According to rev-vdW-DF2, the reaction N2H4* → 2 NH2* on Ru(10-15) precovered with 0.6 cymene per nm² (1.69 nm² cell, cymene: p-cymene) (remark: the search may have missed a lower arrangement of the layer) has a N-N distance in the transition state (breaking bond) of 1.83 Å, a magnitude of the transition state's imaginary frequency (rigid slab) of 495 cm-1, a net Bader charge on the adsorbate in the transition state of -0.09 e and a zero-point correction to the forward barrier of -0.10 eV. According to PBEsol on r2SCAN geometries, a manganese atom occupying an iridium lattice site in iridium oxide (IrO2) (P42/mnm) (chemical potentials bounded by the elemental phases or spontaneous vacancy formation, competing compounds not considered) (remark: not checked against measurements) has a solution energy (Ir-rich, Mn from bulk Mn) of -2.41 eV and a solution energy (O-rich, Mn from bulk Mn) of -5.07 eV. According to r2SCAN+rVV10, a neutral Be atom on Ga's site in bare GaP(110) (slab model with a 1.25 nm² lateral cell) has a Bader charge of the Be atom (in the top atomic layer) of 1.61 e, a Bader charge of the Be atom (in the second atomic layer) of 1.60 e, a Bader charge of the Be atom (in the third atomic layer) of 1.61 e, a Bader charge of the Be atom (in the fourth atomic layer) of 1.61 e and a Bader charge of the Be atom (in the sixth atomic layer) of 1.61 e. At the r2SCAN with a full core hole level, an O atom (neighbours Ga at 1.83 Å (which has 5 O), In at 2.04 Å (5 O), In at 2.18 Å (6 O)) in amorphous In-Ga-Zn-O (In:Ga:Zn = 2:3:1) (undefected host, quenched structure no. 5, broadening width 1 eV, energies corrected to reproduce the experimental peak in ZnO) (remark: such values missed their lab check; a learned potential made the glass) shows an onset of the O K-edge absorption (where the cross-section reaches 0.25 Mb) of 531.65 eV, a centroid of the O K-edge absorption (over 528 to 548 eV) of 538.79 eV, a peak energy of the O K-edge absorption (1st of 4 peaks) of 532.9 eV, a peak energy of the O K-edge absorption (2nd of 4 peaks) of 538.1 eV, a peak energy of the O K-edge absorption (3rd of 4 peaks) of 540.5 eV and a peak energy of the O K-edge absorption (4th of 4 peaks) of 546.2 eV.